The (010) surface of NiCu5 in C2/m (7.2 Å film) was studied in r2SCAN meta-GGA, where its DOS within ~0.2 eV of EF equals 0.407 states/eV per atom.
A thin (110)-oriented layer of CoHf (thickness of about 9 Å, with substitution of the outermost Hf by Ga) was studied in DFT (PBEsol), where its DOS within ~0.2 eV of EF equals 0.737 states/eV per atom, its spin polarisation of the electronic states near the Fermi level equals -16.18 % and its max. atomic spin moment ms equals 0.775 Bohr magnetons.
trigonal AgIn(112̄0) surface in P3m1, no. 156 (film thickness 6.5 Å) was studied in DFT (PBE), where its DOS within ~0.2 eV of EF equals 0.379 states/eV per atom.
Within DFT-LDA, monoclinic ordered Ta₀.₅Nb₀.₅W(001) surface in C2/c, no. 15 (film thickness 9.2 Å) is found to have a DOS within ~0.2 eV of EF of 0.817 states/eV per atom.
Within DFT (PBEsol), the (001) surface of PdSb2 in Pa-3 (12.9 Å film) is found to have a DOS within ~0.2 eV of EF of 0.314 states/eV per atom.
A thin (111)-oriented layer of Cl₆Rb₂Sb (ca. 12 Å thick) was studied in WC, where its DOS within ~0.2 eV of EF equals 0.374 states/eV per atom.
Within DFT (PBEsol), L12 Pt₃V(111) surface (film thickness 9.1 Å) is found to have a DOS within ~0.2 eV of EF of 1.230 states/eV per atom, a spin polarisation of the electronic states near the Fermi level of 61.26 % and a max. atomic spin moment ms of 1.262 Bohr magnetons.
Within DFT (PBE), monoclinic Au₄Pd(001) surface in C2/m, no. 12 (film thickness 18.0 Å) is found to have a DOS within ~0.2 eV of EF of 0.343 states/eV per atom.
Within DFT (PBEsol), a thin (010)-oriented layer of Cu₂Ni (thickness of about 11 Å, with substitution of the outermost Cu by Fe) is found to have a DOS within ~0.2 eV of EF of 0.836 states/eV per atom and a spin polarisation of the electronic states near the Fermi level of -46.12 %.
A thin (112̄0)-oriented layer of PbTl (~10 Å slab cut parallel to the {110} planes of the cubic parent structure) was studied in DFT (PBEsol), where its DOS within ~0.2 eV of EF equals 0.414 states/eV per atom.
Within DFT-LDA, a (001) film of Sr2CuO4 (about 12 Å thick (on the ordered crystal's own axes)) (remark: doubtful) is found to have a DOS within ~0.2 eV of EF of 0.627 states/eV per atom.
An atomically thin sheet of 2H-niobium disulfide (2-layer slab) was studied in DFT-LDA, where its DOS within ~0.2 eV of EF equals 0.849 states/eV per atom.
Within r2SCAN+D4, the (001) surface plane of aurostibite (gold diantimonide) (film thickness 10.2 Å) is found to have a DOS within ~0.2 eV of EF of 0.370 states/eV per atom.
Within AM05, the (110) surface of L10 FeNi in P4/mmm (5.2 Å film) is found to have a DOS within ~0.2 eV of EF of 1.010 states/eV per atom, a spin polarisation of the electronic states near the Fermi level of -61.37 % and a max. atomic spin moment ms of 2.943 Bohr magnetons.
monoclinic CoGeNiSi(100) surface in P2₁, no. 4 (film thickness 9.0 Å) was studied in DFT (PBEsol), where its DOS within ~0.2 eV of EF equals 0.537 states/eV per atom.
Within DFT (PBEsol), a thin (100)-oriented layer of PSnSr (ca. 9 Å thick, in the ordered crystal's own setting, outermost Sn sites occupied by Bi) (remark: doubtful) is found to have a DOS within ~0.2 eV of EF of 0.366 states/eV per atom.
Within vdW-DF-cx, the (11-20) surface of δ′-NbN in P63/mmc (9.0 Å film) is found to have a DOS within ~0.2 eV of EF of 0.423 states/eV per atom.
Within DFT (PBEsol), monoclinic GeMo₂Si₅V(010) surface in Cm, no. 8 (film thickness 4.5 Å) is found to have a DOS within ~0.2 eV of EF of 0.661 states/eV per atom.
The (110) surface of TiRuNiAl in P4mm (6.4 Å film) was studied in DFT (PBEsol), where its DOS within ~0.2 eV of EF equals 0.484 states/eV per atom.
A thin (111)-oriented layer of Ni₃Pt (ca. 8 Å thick) was studied in r2SCAN meta-GGA, where its DOS within ~0.2 eV of EF equals 0.946 states/eV per atom, its spin polarisation of the electronic states near the Fermi level equals -74.61 % and its max. atomic spin moment ms equals 0.970 Bohr magnetons.
1T-TiSe2 in P-3m1 was studied in PBE+D3(BJ), where its DOS within ~0.2 eV of EF equals 0.314 states/eV per atom and its average vF equals 4.193 10⁵ m/s.
tetragonal CoLaSi(100) surface in P4/nmm, no. 129 (film thickness 6.1 Å) was studied in DFT (PBE), where its DOS within ~0.2 eV of EF equals 0.913 states/eV per atom and its max. atomic spin moment ms equals 0.001 Bohr magnetons.
Within DFT-LDA, tetragonal ordered Hf₀.₅Ti₀.₅N(110) surface in P4/mmm, no. 123 (film thickness 4.4 Å) (remark: doubtful: the k-mesh, or the interpolation on it, may be too coarse) is found to have a DOS within ~0.2 eV of EF of 0.545 states/eV per atom.
Within DFT-LDA, 1T-platinum diselenide in P3̄m1, no. 164 is found to have a DOS within ~0.2 eV of EF of 0.254 states/eV per atom.